DFT results

crystal & symmetry & system & method & remark & result \\
\hline
GaAl$_5$P$_2$As$_4$ & Cm & - & DFT-PBE & - & unit cell dimension a 6.927 Å; lattice constant b 12.00 Å; lattice constant c 6.929 Å \\
Ti3VO8 & C2/m & neutral V-on-Ti antisite (site 1 of 2), 36-atom cell, from the pure elements & DFT-PBE & doubtful: it includes the strain energy of another functional's geometry & defect formation energy 1.90 eV \\
Ba$_{10}$InAl$_{10}$Bi & Pmm2 & substitutional Y on the Ba site (next to 6 Al, 7 Ba, 2 Bi and 1 In), 5% Y & DFT-PBE & - & density of states within about 0.4 eV of the Fermi energy 0.510 states/eV per atom \\
Ta$_3$Nb & Fm$\bar{3}$m & - & MS2 & - & density of states within about 0.4 eV of the Fermi energy 1.284 states/eV per atom \\
Li$_2$PtSb (110) surface & F$\bar{4}$3m & 18.0 Å film & DFT-PBEsol & doubtful: it includes the strain energy of another functional's geometry & E$_{surf}$ 0.85 J m⁻² \\
Ga$_3$AlAs$_3$Sb & P3m1 & substitutional Sn on the Ga site (site 3 of 3), 1 in 12 & LAK & doubtful: it includes the strain energy of another functional's geometry & substitutional energy 1.51 eV \\
GeAlAsSe (110) surface & P4/mmm & 8.2 Å film & PET-OMat-S (machine-learned potential) & - & E$_{surf}$ 0.28 J m⁻² \\
VWN2 & Pmm2 & Ti substituting for V, 1 in 8 & DFT-PBEsol & - & unit cell dimension a 2.744 Å; lattice constant b 2.805 Å; lattice constant c 4.832 Å; mean distance between the dopant and its 6 nearest neighbours 2.122 Å; volumetric strain based on volume per atom 0.567 % \\
Mg$_2$ZnCl$_6$ & C2/m & freestanding sheet, 2 layers & PBE+D3(BJ) & - & cleaving energy 0.21 J m⁻² \\
Ge$_5$Si & Cm & substitutional B on the Ge site (next to 2 Ge and 2 Si), under +1% of biaxial strain in the (001) plane, 1 in 25 & DFT-PBEsol & - & theoretical highest occupied to lowest unoccupied eigenvalue gap 0.000 eV \\
GeSi$_3$ (11$\bar{2}$0) surface & R3m & 9.7 Å film, hydrogen-capped & DFT-PBEsol & - & VBM depth below vacuum 4.58 eV \\
L12 VPt$_3$ (111) surface & - & 6.8 Å film & DFT (LDA) & doubtful: it includes the strain energy of another functional's geometry & E$_{surf}$ 2.25 J m⁻² \\
Fe$_2$CoAu (110) surface & Pmmm & 6.4 Å film & DFT-PBEsol & - & density of states within about 0.2 eV of the Fermi energy 1.165 states/eV per atom; spin polarization P close to the Fermi level -71.07 %; largest single-site spin moment (m$_{max}$) 2.771 Bohr magnetons \\
AuBe5-type ZrNi$_5$ & F$\bar{4}$3m & neutral antisite Ni on the Zr sublattice, 24-atom cell, Zr-rich & PET-OMat-S (machine-learned potential) & - & defect formation energy 4.07 eV \\
W$_3$MoTe$_4$Se$_4$ & Pm & - & DFT-r2SCAN & - & density of states within about 0.4 eV of the Fermi energy 0.230 states/eV per atom \\
1T-PtSSe & - & freestanding sheet, 1 layer & PBE+D3(BJ) & doubtful & E$_{vac}$ − E$_{CBM}$ 4.83 eV \\